{"compound": "orthorhombic Mg2In5Ga", "space_group": "#63", "method": "r2SCAN meta-GGA", "field gradient Vzz (Mg) [×10²¹ V/m²]": 0.61, "field gradient's asymmetry (Mg)": 0.58, "quadrupole coupling size (Mg) [MHz]": 2.95, "highest NQR line (Mg) [MHz]": 0.837, "field gradient Vzz (Ga) [×10²¹ V/m²]": 4.70, "field gradient's asymmetry (Ga)": 0.58}
{"compound": "orthorhombic Lu5Au2Te2", "space_group": "#64", "method": "r²SCAN+rVV10", "field gradient Vzz (Te) [×10²¹ V/m²]": -4.63, "field gradient's asymmetry (Te)": 0.43}
{"compound": "hexagonal CaAgAs", "space_group": "#189", "method": "r2SCAN meta-GGA", "field gradient Vzz (Ca) [×10²¹ V/m²]": 0.98, "field gradient's asymmetry (Ca)": 0.16, "quadrupole coupling size (Ca) [MHz]": 0.969, "highest NQR line (Ca) [MHz]": 0.207, "field gradient Vzz (Ag) [×10²¹ V/m²]": 2.75, "field gradient's asymmetry (Ag)": 0.19}
{"compound": "orthorhombic CaAgSn2", "space_group": "#63", "method": "r2SCAN meta-GGA", "field gradient Vzz (Ca) [×10²¹ V/m²]": -1.01, "field gradient's asymmetry (Ca)": 0.82, "quadrupole coupling size (Ca) [MHz]": 0.995, "highest NQR line (Ca) [MHz]": 0.198, "field gradient Vzz (Ag) [×10²¹ V/m²]": -3.57, "field gradient's asymmetry (Ag)": 0.28}
{"compound": "orthorhombic Na3Sr2EuBiP2", "space_group": "#38", "method": "r²SCAN+rVV10", "field gradient Vzz (Sr) [×10²¹ V/m²]": 6.27, "field gradient's asymmetry (Sr)": 0.10, "quadrupole coupling size (Sr) [MHz]": 46.2, "highest NQR line (Sr) [MHz]": 7.70, "field gradient Vzz (Eu) [×10²¹ V/m²]": 14.0, "field gradient's asymmetry (Eu)": 0.09}
{"compound": "Mg8In3Ga2", "space_group": "Cmmm", "method": "r2SCAN meta-GGA", "field gradient Vzz (Ga) [×10²¹ V/m²]": 4.07, "field gradient's asymmetry (Ga)": 0.28, "quadrupole coupling size (Ga) [MHz]": 16.8, "highest NQR line (Ga) [MHz]": 8.53}
{"compound": "monoclinic La2In3Si2", "space_group": "#12", "method": "r2SCAN meta-GGA", "field gradient Vzz (La) [×10²¹ V/m²]": 3.80, "field gradient's asymmetry (La)": 0.16, "quadrupole coupling size (La) [MHz]": 18.9, "highest NQR line (La) [MHz]": 4.04, "field gradient Vzz (Si) [×10²¹ V/m²]": -1.81, "field gradient's asymmetry (Si)": 0.93}
{"compound": "monoclinic Na2CN2", "space_group": "#12", "method": "r2SCAN meta-GGA", "field gradient Vzz (N) [×10²¹ V/m²]": 1.46, "field gradient's asymmetry (N)": 0.30, "quadrupole coupling size (N) [MHz]": 0.722, "highest NQR line (N) [MHz]": 0.595}
{"compound": "Sc4NiCu2Al", "space_group": "R-3m", "method": "r2SCAN meta-GGA", "field gradient Vzz (Ni) [×10²¹ V/m²]": 1.82, "field gradient's asymmetry (Ni)": 0.00, "quadrupole coupling size (Ni) [MHz]": 7.14, "highest NQR line (Ni) [MHz]": 3.57, "field gradient Vzz (Cu) [×10²¹ V/m²]": 0.31, "field gradient's asymmetry (Cu)": 0.00}
{"compound": "orthorhombic Zr2(PO4)3", "space_group": "#60", "method": "r2SCAN meta-GGA", "field gradient Vzz (Zr) [×10²¹ V/m²]": 2.69, "field gradient's asymmetry (Zr)": 0.63, "quadrupole coupling size (Zr) [MHz]": 11.5, "highest NQR line (Zr) [MHz]": 3.22}
{"compound": "monoclinic BiPCl", "space_group": "#12", "method": "r²SCAN+rVV10", "field gradient Vzz (Bi) [×10²¹ V/m²]": 35.4, "field gradient's asymmetry (Bi)": 0.75, "quadrupole coupling size (Bi) [MHz]": 361, "highest NQR line (Bi) [MHz]": 57.3, "field gradient Vzz (P) [×10²¹ V/m²]": 4.64, "field gradient's asymmetry (P)": 0.19}
{"compound": "monoclinic YMoN3", "space_group": "#15", "method": "r2SCAN meta-GGA", "field gradient Vzz (Mo) [×10²¹ V/m²]": 6.87, "field gradient's asymmetry (Mo)": 0.63, "quadrupole coupling size (Mo) [MHz]": 3.65, "highest NQR line (Mo) [MHz]": 1.03}